Simulation summary

Crystal & Case & Method & Remark & Result \\
\hline
a-Al$_{2}$O$_{3}$ with an OH site density of 7.2 sites/nm² & reaction Mo(CO)6 → Mo(CO)5* + CO at a full inhibitor layer of pivalic acid (bound by tBuCOOH + OH* → C5H9O2* + H2O; 3.6 per nm²), A = 1.11 nm² per cell & HSE06-D3(BJ)//r²SCAN+rVV10 & not checked against measurements; from a constrained structure, not a true saddle; one patch of a glass that a learned potential made; the slab has a lower form & transition-state energy (relative to the separated reactants) 5.79 eV; activation barrier (from the adsorbed state) 6.19 eV \\
NH$_{2}$/NH-terminated amorphous Si$_{3}$N$_{4}$ (4.3 NH$_{2}$/nm², 4.3 NH/nm²) & reaction N-H* + HfI4 → N-HfI3* + HI at a full inhibitor layer of acetic acid (bound by AcOH + NH2* → C2H3O2* + NH3; 4.3 per nm²), less one molecule per cell,, A = 1.16 nm² per cell & r²SCAN+rVV10 & not checked against measurements; its edge-sharing tetrahedra may be unusually reactive; one patch of a glass that a learned potential made; the slab has a lower form & transition-state energy (relative to the separated reactants) -0.14 eV; activation barrier (from the adsorbed state) 1.70 eV; shift of the transition-state energy by the inhibitor (inhibited less uninhibited surface, each at its best site) 1.20 eV; reaction energy (from the separated reactants to the separated products) -0.59 eV \\
amorphous SiO2 with 4.1 OH per nm² & reaction O-H* + MoOCl4 → O-MoOCl3* + HCl at a full inhibitor layer of ethanol (bound by EtOH + OH* → C2H5O* + H2O; 3.4 per nm²), 1.45 nm² cell & r²SCAN+rVV10 & not checked against measurements; one patch of a glass that a learned potential made; the slab has a lower form & transition-state energy (relative to the separated reactants) 1.19 eV; activation barrier (from the adsorbed state) 1.84 eV; shift of the transition-state energy by the inhibitor (inhibited less uninhibited surface, each at its best site) 1.64 eV; reaction energy (from the separated reactants to the adsorbed products) 0.66 eV; reaction energy (from the separated reactants to the separated products) 0.29 eV \\
hydroxylated m-ZrO$_{2}$($\bar{1}$11) surface (4.5 bridging OH/nm²) & reaction BuSH → SBu* + H* (by S-H scission; BuSH = butanethiol), A = 1.33 nm² per cell & optB88-vdW//r²SCAN+rVV10 & r2SCAN+rVV10 missed its lab check on barriers & transition-state energy (relative to the separated reactants) -0.96 eV \\
organosilicate glass (SiCOH) with one methyl group to three Si (modelled as Si30C10O55H30) & reaction Si-CH3 + HF → Si-F + CH4 of one molecule with one Si-CH3 bond, at one 1.84 Å bond picked for a low transition state, with the attacked Si bonded to 3 O and 1 C, and the leaving C to 3 H and 1 Si at angles of 110°, 111° and 112° to the bond & r²SCAN+rVV10 & barely checked against measurements; the glass is a bond-switching model; probably about 0.2 eV too low, to judge by coupled cluster on molecules & transition-state energy (relative to the free gas and the empty glass) 1.22 eV; activation barrier (from the molecule's lowest state beside the bond) 1.64 eV \\
clean (111) facet of Cu & reaction Ru(tmm)(CO)3 → Ru(CO)3* + tmm* (Ru(tmm)(CO)3 = tricarbonyl(trimethylenemethane)ruthenium) at a full inhibitor layer of aniline (bound by aniline → C6H6N* + ½ H2; 5.4 per nm²), less one molecule per cell,, A = 1.48 nm² per cell & r²SCAN+rVV10 & not checked against measurements; the top may be a constrained point on the way into the layer & transition-state energy (relative to the separated reactants) 2.13 eV; activation barrier (from the adsorbed state) 2.60 eV; shift of the transition-state energy by the inhibitor (inhibited less uninhibited surface, each at its best site) 2.66 eV \\
bare Ru(0001) & reaction Ru(tmm)(CO)3 → Ru(tmm)(CO)2* + CO* (Ru(tmm)(CO)3 = tricarbonyl(trimethylenemethane)ruthenium) at a full inhibitor layer of butanethiol (bound by BuSH → C4H9S* + ½ H2; 5.7 per nm²), 1.57 nm² cell & rev-vdW-DF2//r²SCAN+rVV10 & not checked against measurements; the inhibitors move aside, over an unknown barrier; the top may be a constrained point on the way into the layer & transition-state energy (relative to the separated reactants) 4.43 eV; shift of the transition-state energy by the inhibitor (inhibited less uninhibited surface, each at its best site) 7.77 eV \\
clean TiN(100) & reaction MoOCl4 → MoOCl3* + Cl* at a full inhibitor layer of bis(dimethylamino)dimethylsilane (bound by SiMe2(NMe2)2 → SiC4H12N* + C2H6N*; 1.1 per nm²), A = 1.78 nm² per cell & r²SCAN+rVV10 & not checked against measurements & transition-state energy (relative to the separated reactants) -4.87 eV; activation barrier (from the adsorbed state) 0.96 eV; shift of the transition-state energy by the inhibitor (inhibited less uninhibited surface, each at its best site) 0.59 eV; reaction energy (from the separated reactants to the adsorbed products) -4.91 eV \\
clean (110) facet of W & reaction [C2H3O2]* + Mo(cht)(CO)3 → [C2H3O2]Mo(cht)(CO)2* + CO (Mo(cht)(CO)3 = tricarbonyl(cycloheptatriene)molybdenum) at a full inhibitor layer of acetic acid (bound by AcOH → C2H3O2* + ½ H2; 7.4 per nm²), less one molecule per cell,, A = 1.48 nm² per cell & optB88-vdW//r²SCAN+rVV10 & not checked against measurements; a lower path may exist; from a constrained structure, not a true saddle & transition-state energy (relative to the separated reactants) 1.72 eV; activation barrier (from the adsorbed state) 2.37 eV \\
native oxide of tungsten, modeled as amorphous WO$_{3}$ with 4.1 OH per nm² & reaction O-H* + Ru(EtCp)2 → O-Ru(EtCp)* + EtCpH (Ru(EtCp)2 = bis(ethylcyclopentadienyl)ruthenium) at a full inhibitor layer of acetic acid (bound by AcOH + OH* → C2H3O2* + H2O; 3.4 per nm²), less one molecule per cell,, A = 1.46 nm² per cell & HSE06-D3(BJ)//r²SCAN+rVV10 & not checked against measurements; from a constrained structure, not a true saddle; one patch of a glass that a learned potential made & transition-state energy (relative to the separated reactants) 0.61 eV; shift of the transition-state energy by the inhibitor (inhibited less uninhibited surface, each at its best site) 0.74 eV \\
Si(111):Cl with one Cl per top Si & etch step Cl(g) → Cl (on the site's own Si), with the surface's Si-Si and Si-Si (the named bond) parted (the first reaction of Cl• near the Si-Si back bond of (*Si)2SiCl2; once the site has reacted with 1 Cl2), surface area of 1.15 nm² per cell & HSE06-D3(BJ)//r²SCAN+rVV10 & this method missed its lab check on barriers; an adsorbed atom starts beneath the surface; another bond may react more easily; includes the strain of a crowded layer; semilocal DFT tends to lower or remove radicals' barriers; without the halogen atom's spin-orbit coupling & transition-state energy (relative to the separated reactants) 0.15 eV \\
amorphous Ta2O5 with 4.7 OH per nm² & reaction O-[C4H12NSi]* + HfCl4 → O-HfCl3* + [C4H12NSi]Cl at a full inhibitor layer of bis(dimethylamino)dimethylsilane (bound by SiMe2(NMe2)2 + H* → SiC4H12N* + C2H7N; 3.1 per nm²), 1.27 nm² cell & r²SCAN+rVV10 & not checked against measurements; one patch of a glass that a learned potential made; the slab has a lower form & transition-state energy (relative to the separated reactants) 1.22 eV; activation barrier (from the adsorbed state) 1.65 eV; reaction energy (from the separated reactants to the adsorbed products) -0.02 eV; reaction energy (from the separated reactants to the separated products) 0.09 eV \\
a-HfO$_{2}$ with an OH site density of 6.7 sites/nm² & reaction [C5H9O2]* + Hf(NMe2)4 → NMe2* + [C5H9O2]Hf(NMe2)3* (Hf(NMe2)4 = tetrakis(dimethylamido)hafnium) at a full inhibitor layer of pivalic acid (bound by tBuCOOH + OH* → C5H9O2* + H2O; 3.3 per nm²), less one molecule per cell,, A = 1.19 nm² per cell & rev-vdW-DF2//r²SCAN+rVV10 & not checked against measurements; from a constrained structure, not a true saddle; one patch of a glass that a learned potential made & transition-state energy (relative to the separated reactants) 0.00 eV; activation barrier (from the adsorbed state) 0.83 eV \\
amorphous SiOₓ with x = 1.75 (modelled as Si40O70) & reaction Si-Si + HF → Si-F + H-Si of one molecule with one Si-Si bond, at one 2.35 Å bond picked for a low product, with the attacked Si bonded to 3 O and 1 Si, and the leaving Si to 3 O and 1 Si at angles of 106°, 111° and 113° to the bond & r²SCAN+rVV10 & barely checked against measurements; the glass is a bond-switching model; other bonds change too; probably about 0.2 eV too low, to judge by coupled cluster on molecules & transition-state energy (relative to the free gas and the empty glass) 1.16 eV; activation barrier (from the molecule's lowest state beside the bond) 1.67 eV \\
organosilicate glass (SiCOH) with CH3/Si = 2/3 (Si$_{27}$C$_{18}$O$_{45}$H$_{54}$ model) & reaction Si-O + H2S → Si-SH + H-O of one molecule with one Si-O bond, single typical site: bond length 1.63 Å, Si under attack with 3 O and 1 C neighbors, departing O with 2 Si neighbors and a bond angle of 148° & r²SCAN+rVV10 & barely checked against measurements; the glass is a bond-switching model; probably about 0.2 eV too low, to judge by coupled cluster on molecules & transition-state energy (relative to the free gas and the empty glass) 1.99 eV; activation barrier (from the molecule's lowest state beside the bond) 2.02 eV \\
clean (001) surface of silicon with 2×1 periodicity & reaction AsH3(g) → AsH2* + H* (dissociative adsorption; AsH2 goes to the Si atom and H to the P atom) at the two atoms of one dimer (bare Si and bare P), A = 2.36 nm² per surface cell & HSE06-D3(BJ)//r²SCAN+rVV10 & r2SCAN+rVV10 missed its lab check on barriers; its electronic state is in doubt & transition-state energy (relative to the separated reactants) -0.06 eV; reverse barrier 1.68 eV \\
hydrogenated amorphous silicon carbide (SiC:H) with 42% H (modelled as Si40C44H60) & reaction Si-H + HF → Si-F + H2 of one molecule with one Si-H bond, at one 1.5 Å bond picked for a low product, with the attacked Si bonded to 1 H and 3 C, and the leaving H to 1 Si & r²SCAN+rVV10 & barely checked against measurements; the glass is a bond-switching model; probably about 0.2 eV too low, to judge by coupled cluster on molecules & transition-state energy (relative to the free gas and the empty glass) 1.03 eV; activation barrier (from the molecule's lowest state beside the bond) 1.48 eV \\
bare Mo(110) & reaction [C4H9S]* + MoOF4 → F* + [C4H9S]MoOF3* at a full inhibitor layer of butanethiol (bound by BuSH → C4H9S* + ½ H2; 5.9 per nm²), less one molecule per cell,, 1.54 nm² cell & optB88-vdW//r²SCAN+rVV10 & not checked against measurements; a structure isn't fully relaxed; from a constrained structure, not a true saddle; its electronic state is in doubt; the top may be a constrained point on the way into the layer & transition-state energy (relative to the separated reactants) -1.40 eV \\